Calculated properties

When the reaction Hf(OtBu)4 → C16H35HfO4* + H* (by C-H scission; Hf(OtBu)4 = tetrakis(tert-butoxo)hafnium) at a full inhibitor layer of butanal (bound by butanal → C4H7O* + ½ H2; 3.8 per nm²), less one molecule per cell, on bare Ru(0001) surface (A = 1.57 nm² per cell) is calculated with r2SCAN+rVV10, the reacting C-H distance at the transition state is 1.55 Å, the reacting H-Ru distance at the transition state is 1.62 Å and the reacting C-Ru distance at the transition state is 2.24 Å. When the reaction Hf(NMe2)4 → C8H23HfN4* + H* (by C-H scission; Hf(NMe2)4 = tetrakis(dimethylamido)hafnium) at a full inhibitor layer of benzaldehyde (bound by benzaldehyde → C7H5O* + ½ H2; 2.0 per nm²) on bare W(110) (1.48 nm² cell) is calculated with r2SCAN+rVV10, the reacting C-H distance at the transition state is 1.44 Å, the reacting H-W distance at the transition state is 2.78 Å and the reacting C-W distance at the transition state is 3.78 Å.